First-principles data

Calculations on Y2ZrIr3 [P4/mmm] with r2SCAN yield a density ρ of 12.12 g/cm³, an average nearest-neighbor distance of 2.873 angstrom, an a of 3.283 angstrom, a c lattice constant of 10.75 angstrom and a mean Zr-site bond distance (CN = 8) of 2.808 angstrom.
Calculations on SnMo2S4Te2 [P3m1, No. 156] with r2SCAN+D3(BJ) yield a density ρ of 5.718 g/cm³, an average nearest-neighbor distance of 2.575 angstrom, an a of 3.422 angstrom, a c lattice constant of 19.87 angstrom and a mean Sn-site bond distance (CN = 6) of 2.555 angstrom.